Computed values

Task: estimate the r²SCAN result for Cd on Ti's site in TiB2 (space group P6/mmm) (rich limits set by the pure elements or spontaneous vacancies, ignoring other compounds) (remark: not checked against measurements; may not be converged with the cell's size).
Answer: solution energy (Ti-rich, Cd from bulk Cd) 6.90 eV and solution energy (B-rich, Cd from bulk Cd) 3.54 eV

Q: What does RPBE on r²SCAN geometries give for substitutional Li on the Nb site in N3 Nb4 (space group I4/mmm) (lowest of the nonequivalent sites, elemental-reference or zero-vacancy-energy bounds for the rich limits, equilibrium with other compounds disregarded) (remark: not checked against measurements)?
A: The solution energy (Nb-rich, Li from bulk Li) is -0.08 eV and the solution energy (N-rich, Li from bulk Li) is -1.45 eV.

Task: estimate the r²SCAN result for interstitial Os in V2N (space group P-31m) (remark: not checked against measurements).
Answer: solution energy (against bulk Os) 5.45 eV

Q: What does PBEsol on r²SCAN geometries give for Zn interstitial in a-La2O3 (in the 0 charge state, mean over the most stable site of each cell) (remark: not checked against measurements; a learned potential made the glass; charge or spin leaves the guest in some cells; the glass settled further in some cells)?
A: The solution energy (against bulk Zn) is 1.16 eV and the solution energy (against a free Zn atom) is -0.42 eV.

Task: estimate the PBEsol on r²SCAN geometries result for an extra Na atom in amorphous Ta4N5 (relaxed from the largest voids, mean over sites) (remark: not checked against measurements; a learned potential made the glass; the glass settled further at some sites; an estimate, as the glass settled further at some sites).
Answer: solution energy (against bulk Na) 0.14 eV

Q: What does r²SCAN give for substitutional Ir on the C site in C1 N1 Ti2 (space group I41/amd) (alloy with an ordered atomic arrangement) (remark: not checked against measurements)?
A: The solution energy (against bulk Ir and diamond) is 6.03 eV.

Task: estimate the PBEsol on r²SCAN geometries result for substitutional K on the Si site in RhSi (rhodium monosilicide) (space group Pnma) (rich limits from the elemental reference phases or the onset of spontaneous vacancy formation, neglecting secondary compound phases) (remark: not checked against measurements).
Answer: solution energy (Rh-rich, K from bulk K) 4.04 eV and solution energy (Si-rich, K from bulk K) 5.81 eV

Task: estimate the PBEsol on r²SCAN geometries result for an interstitial Pd atom in Zr (zirconium) (space group P63/mmc) (remark: not checked against measurements).
Answer: solution energy (against bulk Pd) 0.80 eV

Q: What does r²SCAN give for substitutional Ca on the Si site in TiSi2 (titanium disilicide) (space group Fddd) (remark: not checked against measurements)?
A: The solution energy (against bulk Ca and bulk Si) is 3.03 eV.

Q: What does HSE06 on r²SCAN geometries give for Ni interstitial in a-Ga2O3 (q = +3, EF = Eg/2 above the VBM, average of the lowest-energy sites of all cells) (remark: not checked against measurements; a learned potential made the glass)?
A: The solution energy (against a free Ni atom) is -4.14 eV.

Task: estimate the r²SCAN result for the V_Ta–O complex in TaSi2 (tantalum disilicide) (space group P6222) (O coordination: 3 Si, incl. E_f(V_Ta) vs. elemental Ta, O source: O2 gas) (remark: not checked against measurements).
Answer: solution energy (without zero-point energy) 1.51 eV and solution energy (with zero-point energy) 1.54 eV

Q: What does PBEsol on r²SCAN geometries give for substitutional Li on the Rh site in RhAl (rhodium aluminide) (space group Pm-3m) (remark: not checked against measurements)?
A: The solution energy (against bulk Li and bulk Rh) is 1.63 eV.

Task: estimate the r²SCAN result for substitutional Au on the C site in Al1 C1 Ta2 (space group P63/mmc) (remark: not checked against measurements).
Answer: solution energy (against bulk Au and diamond) 8.40 eV

Q: What does r²SCAN give for interstitial Ir in TaC (space group Fm-3m) (remark: not checked against measurements; it pushes an atom of C off its site)?
A: The solution energy (against bulk Ir) is 9.19 eV.

Task: estimate the r²SCAN+rVV10 on r²SCAN geometries result for Ag interstitial in a-LaAlO3 (in the 0 charge state, mean over the most stable site of each cell) (remark: not checked against measurements; a learned potential made the glass).
Answer: solution energy (against bulk Ag) 2.45 eV and solution energy (against a free Ag atom) -0.72 eV

Task: estimate the r²SCAN result for an interstitial Fe atom in NbN (niobium(III) nitride) (space group P-6m2) (remark: not checked against measurements).
Answer: solution energy (against bulk Fe) 6.75 eV

Q: What does r²SCAN give for one extra Y atom in phosphosilicate glass whose P:Si atomic ratio is 1:8 (in the 0 charge state, mean over the most stable site of each cell) (remark: not checked against measurements; the glass is a bond-switching model)?
A: The solution energy (against bulk Y) is -2.20 eV and the solution energy (against a free Y atom) is -6.31 eV.

Task: estimate the PBEsol on r²SCAN geometries result for Ti interstitial in a-LaAlO3 (q = +2, EF = Eg/2 above the VBM, average of the lowest-energy sites of all cells) (remark: not checked against measurements; a learned potential made the glass).
Answer: solution energy (against bulk Ti) -1.46 eV and solution energy (against a free Ti atom) -7.29 eV

Q: What does r²SCAN+rVV10 on rescaled r²SCAN geometries give for Ar bound to a monovacancy in Ti (titanium) (space group P63/mmc) (12 Ti neighboring Ar, counting the cost of forming the vacancy, relative to gas-phase Ar) (remark: not checked against measurements)?
A: The solution energy (without zero-point energy) is 5.79 eV and the solution energy (with zero-point energy from r2SCAN) is 5.81 eV.

Q: What does HSE06 on r²SCAN geometries give for Sn interstitial in a-Si2N2O (in the 0 charge state, mean over the most stable site of each cell) (remark: not checked against measurements; a learned potential made the glass; the guest binds to a flaw of the glass in some cells)?
A: The solution energy (against a free Sn atom) is -1.39 eV.

Task: estimate the DD-PBE0 on r²SCAN geometries result for Pd interstitial in a-Si3N4 (in the 0 charge state, mean over the most stable site of each cell) (remark: not checked against measurements; a learned potential made the glass; the guest binds to a flaw of the glass in some cells; the glass settled further in some cells).
Answer: solution energy (against a free Pd atom) -2.10 eV

Q: What does r²SCAN give for substitutional Na on the Ni site in NiSi2 (nickel disilicide) (space group Fm-3m) (rich limits from the elemental reference phases or the onset of spontaneous vacancy formation, neglecting secondary compound phases) (remark: not checked against measurements)?
A: The solution energy (Ni-rich, Na from bulk Na) is 5.69 eV and the solution energy (Si-rich, Na from bulk Na) is 5.35 eV.

Q: What does r²SCAN give for Au interstitial in a-HfSiO4 (in the 0 charge state, mean over the most stable site of each cell) (remark: not checked against measurements; a learned potential made the glass)?
A: The solution energy (against bulk Au) is 2.46 eV and the solution energy (against a free Au atom) is -0.97 eV.

Q: What does r²SCAN+rVV10 on r²SCAN geometries give for one Au atom dissolved in the fluorosilicate dielectric (SiOF) with 7% F (q = +2, EF = Eg/2 above the VBM, average of the lowest-energy sites of all cells) (remark: not checked against measurements; the glass is a bond-switching model)?
A: The solution energy (against bulk Au) is 7.17 eV and the solution energy (against a free Au atom) is 3.35 eV.